Calculated properties

When orthorhombic Ag2SnTe2S in Cmc21 is calculated with r2SCAN+rVV10, averaged at 300 K, the direction-averaged hole mass is 1.10 m_0.